According to r²SCAN, CaAs2O6 (space group #162) (temperature: 300) has a lattice thermal conductivity in its best direction at 300 K by the Boltzmann equation in r2SCAN of 21.72 W/(m K), a mean lattice thermal conductivity with one isotope of each element at 300 K by the Boltzmann equation in r2SCAN of 17.23 W/(m K), a share of the heat-carrying phonons' scattering that is by four-phonon collisions at 300 K by the Boltzmann equation in r2SCAN of 3.0 %, a free path beyond which half of the heat is carried at 300 K by the Boltzmann equation in r2SCAN of 35.1 nm, a lattice thermal conductivity along a at 300 K by the Boltzmann equation in r2SCAN of 21.72 W/(m K) and a lattice thermal conductivity along b at 300 K by the Boltzmann equation in r2SCAN of 21.72 W/(m K).
At the r²SCAN level, RbB2PO6 (space group #122) shows a shear modulus of 66 GPa and a Young's modulus of 157 GPa.
At the r2SCAN, with independent particles level, ReB3 (space group #164) (gap: HSE06, wavelength: 193, period: 100, width: 30, height: 225) shows a film's refractive index n at 193 nm of 2.65 and a film's extinction coefficient k at 193 nm of 2.12.
At the r²SCAN level, AlB2-type ScB2 shows a mean linear thermal expansion at 300 K in the full quasi-harmonic approximation by r2SCAN of 6.1 10⁻⁶/K and a share of the positive part of the expansion at 300 K that modes with a negative Grüneisen parameter cancel, by r2SCAN of 0.00 %. In the lab, ScB2 (P6/mmm) shows a linear thermal expansion coefficient of 7.1 10⁻⁶/K (293 to 873 K, average over directions).